Crystal, Space group, Method, Remark, Excess enthalpy over a mechanical mixture of P21/m Ti3Pt2Ni and P21/m Zr3Pt2Ni [meV atom⁻¹]
monoclinic Zr5TiPt4Ni2, "Pm, #6", MACE-MPA-0 (machine-learned potential), doubtful: the cell and its end members may not have kept one structure, 7.95
monoclinic ZrTi5Pt4Ni2, "Pm, #6", GGA-PBEsol, doubtful: the cell and its end members may not have kept one structure, 12.91
monoclinic Zr2TiPt2Ni, "P2_1/m, #11", BEEF-vdW, doubtful: it includes the strain energy of another functional's geometry, 18.85